First-principles data

rock-salt EuO, +0.5% uniaxial strain along [111] / DFT (LDA) / mean Fermi velocity 1.382 10⁵ m/s / largest spin moment on one atom 6.667 μB; vs measured: unstrained EuO (rock salt, Fm-3m): ordered moment 6.9 μB (for Eu)